Simulation summary

Q: What does WC give for TiRhCoTl in F4̄3m, no. 216?
A: The net moment is 0.25 μB per atom.

Task: estimate the PBEsol result for V₅ReFe₄ in P4/mmm, no. 123.
Answer: net moment 0.31 μB per atom

Task: estimate the PBEsol result for Ru6Cu2IrCo6 in Cm (+1.6% uniaxial strain along [001]) (remark: not the ground state; doubtful: two programs disagree under PBEsol).
Answer: net moment 0.47 μB per atom

Task: estimate the LDA result for SrPtMnGe₂ in I4̄m2, no. 119.
Answer: net moment 0.34 μB per atom

Q: What does optPBE-vdW give for BaNdPt₄ in F4̄3m, no. 216?
A: The net moment is 0.59 μB per atom.

Q: What does HSEsol give for MnSb in Cmcm, no. 63?
A: The net moment is 1.83 μB per atom.
When MnSb (NiAs type, P63/mmc) is measured, the saturation moment per atom is 1.75 μB (extrapolated to 0 K).

Task: estimate the OFR2 result for ScHf₂Fe₉ in R3̄m, no. 166.
Answer: net moment 1.42 μB per atom

Task: estimate the HISS result for MnGa₄ in Im3̄m, no. 229 ([110], [001] shear strain component = +1.5%) (remark: not the ground state).
Answer: net moment 0.49 μB per atom

Task: estimate the vdW-DF result for CuP₂CrSe₆ in C2, no. 5.
Answer: net moment 0.30 μB per atom

Q: What does LDA+U give for NiCO₅ in P1, no. 1 (+−+− spin arrangement)?
A: The net moment is 0.00 μB per atom.

Q: What does r²SCAN give for Cs₂VF₂I₄ in I4/mmm, no. 139?
A: The net moment is 0.11 μB per atom.

Q: What does PBEsol+SOC give for SrMnSb₂ in P4/nmm, no. 129?
A: The net moment is 0.00 μB per atom.

Task: estimate the PBEsol result for GdTiO3 in P63/mmc.
Answer: net moment 1.36 μB per atom
Experimentally, GdTiO3 (Pnma) has a saturation moment per atom of 1.16 μB (at high field, magnetization).

Q: What does r2SCAN+rVV10 give for NiAlCl₆ in C2/m, no. 12 (+4.5% (100) biaxial strain, out-of-plane dimension fixed)?
A: The net moment is 0.12 μB per atom.

Q: What does r²SCAN give for CaPdMn in Imma, no. 74 (remark: not the ground state)?
A: The net moment is 1.26 μB per atom.

Q: What does MS1 give for CrPt₉Au₂ in P4/mmm, no. 123?
A: The net moment is 0.26 μB per atom.